DFT results

Crystal, Case, Theory, Remark, Threshold recoil energy [eV], Ratio of the threshold recoil energy to the frozen-atom removal energy
Si(111) with an on-top H monolayer (one per top Si) in which Br replaces H at an areal density of 0.9 nm⁻², "recoil ejection of Br from the surface, topmost Br, bonded to 1 surface Si atom, initial velocity along the outward normal, 1.15 nm² supercell, T = 0 K", r2SCAN molecular dynamics, this method missed its lab check on differences between elements' cohesive energies, 4.63, 1.25
clean TiN(100) surface after addition of 5.6 Cl/nm², "recoil ejection of Cl from the surface, topmost Cl, bonded to 1 surface Ti atom, initial velocity along the outward normal, 0.71 nm² supercell, T = 0 K", r2SCAN molecular dynamics, not checked against measurements; the fragment may still share charge with the slab where its flight was stopped, 4.22, 1.00